DFT results

Rh5Pt (Cmmm) by SevenNet-0 (machine-learned potential) → shear modulus (Hill average) 64.31 GPa, Young's modulus (Hill average) 178.3 GPa, Poisson's ratio (Hill average) 0.386, longitudinal speed of sound in a polycrystal 5.057 km/s, transverse speed of sound in a polycrystal 2.178 km/s, elastic Debye temperature 300.6 K
rocksalt CaTe (Fm-3m) by PBEsol → shear modulus (Hill average) 25.34 GPa, Young's modulus (Hill average) 62.91 GPa, elastic constant C11 93.94 GPa, elastic constant C12 13.86 GPa, elastic constant C44 18.49 GPa, highest zone-centre vibration of the computed cell 172.3 cm⁻¹
Mo₂AlSb₃ (molybdenum aluminum antimonide) (P-4m2), on the lattice of Nb2AlSb3 by optB88-vdW → density of states within about 0.2 eV of the Fermi level 0.914 states/eV per atom
LaZnAl intermetallic (Imm2) by r²SCAN → density of states within about 0.4 eV of the Fermi level 0.516 states/eV per atom
hexagonal Ni₃Sn by PBEsol+DMFT → largest lasting moment of a d shell in the paramagnet 0.082 μB, largest instantaneous moment of a d shell 0.984 μB, mass enhancement of the quasiparticles 1.507
In5Sb3As2 (C2) by r²SCAN → lowest optical phonon at the zone centre (negative if imaginary) 52.49 cm⁻¹
LaLuPS (R3m) by PET-OMAD-S (machine-learned potential) (remark: without LO-TO splitting) → highest zone-center phonon frequency 277 cm-1
BeCu₂SnTe₄ (beryllium copper tin telluride) (I-4) by PET-OMat-S (machine-learned potential) → elastic constant C44 31.44 GPa, Poisson's ratio (Hill average) 0.296, longitudinal speed of sound in a polycrystal 3.718 km/s, transverse speed of sound in a polycrystal 2.001 km/s, elastic Debye temperature 220.1 K
BiInSb₂Se₆ (R3m) by r2SCAN+D4 (remark: doubtful: it includes the strain energy of another functional's geometry) → formation energy -0.41 eV/atom
GdSH (P6₃/mmc) by r²SCAN → formation energy -1.75 eV/atom
VNbCN (R-3m) by HSE03 → density of states within about 0.2 eV of the Fermi level 0.357 states/eV per atom
NbRh₂Hg intermetallic (I4/mmm), +2% biaxial strain in the (001) plane by r²SCAN → strain normal to the (001) plane -2.463 %
CaLaCoCu intermetallic (Amm2) by MACE-MPA-0 (machine-learned potential) → shear modulus (Hill average) 19.02 GPa, Young's modulus (Hill average) 49.65 GPa, Poisson's ratio (Hill average) 0.305, longitudinal speed of sound in a polycrystal 3.541 km/s, transverse speed of sound in a polycrystal 1.874 km/s, elastic Debye temperature 218.9 K
GeO₂ (Ima2), +2% uniaxial strain along [100] by PBEsol → energy relative to the unstrained cell 1.188 meV/atom, uniaxial stress, positive in tension 1.062 GPa
ordered Zn₀.₅Cd₀.₂₅Hg₀.₂₅S₀.₇₅Se₀.₂₅ (Amm2), +2.25% biaxial strain in the (100) plane, other dimensions held by Stillinger-Weber (force field) (remark: without LO-TO splitting) → highest zone-center phonon frequency 415 cm-1
TaNb₂V₂ intermetallic (Cmcm) by PET-MAD-S 1.6 (machine-learned potential) → transverse speed of sound in a polycrystal 1.647 km/s, elastic Debye temperature 218.9 K